Computed values

Within r2SCAN+rVV10, the reaction O-H* + O-Hf(NEtMe)3* → (O)2Hf(NEtMe)2* + HNEtMe (later ligand exchange; following O-H* + Hf(NEtMe)4 → O-Hf(NEtMe)3* + HNEtMe; the grafted Hf is bonded to one O and one OH of the surface) on a-Ta2O5 with 4.7 OH/nm² (1.27 nm² slab cell) (remark: may be largely strain; one patch of a glass that a learned potential made) is found to have a Hf-O internuclear distance across the new bond in the optimized product structure of 2.05 Å.
Within r2SCAN+rVV10, the reaction O-Hf(OtBu)3* + H2O → O-Hf(OH)(OtBu)2* + tBuOH (co-reactant's ligand exchange; following O-H* + Hf(OtBu)4 → O-Hf(OtBu)3* + tBuOH; the grafted Hf is bonded to two O of the surface) on hydroxylated monoclinic HfO2(-111), with 2.3 terminal OH and 2.3 bridging OH per nm² (1.31 nm² cell) is found to have a Hf-O internuclear distance across the new bond in the optimized product structure of 2.07 Å.